formula  case  functional  remark  bond dissociation energy at 0 K [eV]
gas-phase bond fission of ZrCl$_{2}$(NH$_{2}$)$_{2}$ yielding ZrCl(NH$_{2}$)$_{2}$ + Cl  -  ωB97M-V//ωB97X-D3(BJ)  not checked against measurements  5.09
gas-phase dissociation CH2FCH=CH2 → allyl + F  parent molecule: 3-fluoropropene, allyl: allyl radical  r2SCAN-D4//ωB97X-D3(BJ)  not checked against measurements  3.92
gas-phase bond fission of MoO$_{2}$HCl yielding MoO$_{2}$H + Cl  -  PBE0-D3(BJ)//ωB97X-D3(BJ)  not checked against measurements  4.46
the gas-phase dissociation CuCl(N2) → Cu(N2) + Cl  -  r2SCAN-D4//ωB97X-D3(BJ)  not checked against measurements; a ligand is only loosely held, with no true bond  5.20
the gas-phase dissociation Ga(Me-amd) → Ga + Me-amd  Me-amd: N,N'-dimethylacetamidinato  PBE0-D3(BJ)//ωB97X-D3(BJ)  not checked against measurements  3.56
the gas-phase dissociation AuMe(PH3) → Au(PH3) + CH3  -  B2GP-PLYP-D3(BJ)//ωB97X-D3(BJ)  not checked against measurements  3.22
gas-phase bond fission of GaH(OH) yielding Ga(OH) + H  -  PBE0-D3(BJ)//ωB97X-D3(BJ)  not checked against measurements  1.05
gas-phase bond fission of CH$_{2}$CHO yielding C$_{2}$H$_{3}$ + O  parent molecule: vinoxy radical  PBE0-D3(BJ)//ωB97X-D3(BJ)  not checked against measurements  5.50
gas-phase dissociation SiMe(NH2)2 → Si(NH2)2 + CH3  -  ωB97M-V//ωB97X-D3(BJ)  not checked against measurements  1.52
gas-phase bond fission of BH$_{2}$Br yielding BH$_{2}$ + Br  -  r2SCAN-D4//ωB97X-D3(BJ)  not checked against measurements  4.50
the gas-phase dissociation CrO2Br2 → CrO2Br + Br  -  B2GP-PLYP-D3(BJ)//ωB97X-D3(BJ)  not checked against measurements; the double hybrid and the other functionals disagree; spin-contaminated  3.84
gas-phase dissociation Hf(NH2)(NMe2)3 → Hf(NMe2)3 + NH2  -  r2SCAN-D4//ωB97X-D3(BJ)  not checked against measurements  4.40
gas-phase dissociation InMeCl2 → InCl2 + CH3  -  B2GP-PLYP-D3(BJ)//ωB97X-D3(BJ)  not checked against measurements  2.61
the gas-phase dissociation ZrF4(OH2) → ZrF3(OH2) + F  -  B2GP-PLYP-D3(BJ)//ωB97X-D3(BJ)  not checked against measurements  6.73
loss of CO from Ru(CO)$_{3}$(PH$_{3}$) to give Ru(CO)$_{2}$(PH$_{3}$) in the gas phase  -  ωB97M-V//ωB97X-D3(BJ)  not checked against measurements  1.68
gas-phase dissociation ZnMe(CH2SiMe3) → ZnMe + CH2SiMe3  -  PBE0-D3(BJ)//ωB97X-D3(BJ)  not checked against measurements  3.08
gas-phase dissociation SiF(OMe)2 → SiF(OMe) + OCH3  -  ωB97M-V//ωB97X-D3(BJ)  not checked against measurements  2.57
gas-phase dissociation InMe2(O2CH) → InMe2 + O2CH  -  B2GP-PLYP-D3(BJ)//ωB97X-D3(BJ)  not checked against measurements  4.82
gas-phase dissociation 2-C4F6 → CF3CCCF2 + F  parent molecule: hexafluoro-2-butyne  B2GP-PLYP-D3(BJ)//ωB97X-D3(BJ)  not checked against measurements  4.88
gas-phase bond fission of ReO$_{2}$H yielding Re(O)H + O  -  r2SCAN-D4//ωB97X-D3(BJ)  not checked against measurements; a ground state's spin is unsure  7.08
loss of PH$_{3}$ from InCl$_{3}$(PH$_{3}$) to give InCl$_{3}$ in the gas phase  -  B2GP-PLYP-D3(BJ)//ωB97X-D3(BJ)  not checked against measurements  0.79
gas-phase dissociation Sb(OEt)2 → Sb(OEt) + OEt  -  CCSD(T)//ωB97X-D3(BJ)  not checked against measurements; a structure keeps a stray imaginary mode  2.90
the gas-phase dissociation Zr(SiH3)Cl3 → ZrCl3 + SiH3  -  PBE0-D3(BJ)//ωB97X-D3(BJ)  not checked against measurements  2.32
gas-phase dissociation Ru(allyl)2(CO) → Ru(allyl)(CO) + allyl  -  ωB97M-V//ωB97X-D3(BJ)  not checked against measurements  2.78
gas-phase bond fission of GaClBr yielding GaBr + Cl  -  CCSD(T)//ωB97X-D3(BJ)  not checked against measurements  2.02
gas-phase bond fission of MoFCl$_{3}$ yielding MoCl$_{3}$ + F  -  PBE0-D3(BJ)//ωB97X-D3(BJ)  not checked against measurements  4.56
gas-phase dissociation GaH(OMe)2 → Ga(OMe)2 + H  -  r2SCAN-D4//ωB97X-D3(BJ)  not checked against measurements  3.23
gas-phase dissociation AsH2(iPr) → AsH2 + iPr  -  B2GP-PLYP-D3(BJ)//ωB97X-D3(BJ)  not checked against measurements  2.41
the gas-phase dissociation SnS2 → SnS + S  -  PBE0-D3(BJ)//ωB97X-D3(BJ)  not checked against measurements  2.45
the gas-phase dissociation MoO2Cl(OMe) → MoOCl(OMe) + O  -  ωB97M-V//ωB97X-D3(BJ)  not checked against measurements; unsure, as CCSD(T) disagrees  6.03
gas-phase dissociation HfCl3(OiPr) → HfCl2(OiPr) + Cl  -  B2GP-PLYP-D3(BJ)//ωB97X-D3(BJ)  not checked against measurements  5.34
gas-phase dissociation WO2(OEt)2 → WO2(OEt) + OEt  -  r2SCAN-D4//ωB97X-D3(BJ)  not checked against measurements; a structure keeps a stray imaginary mode  4.53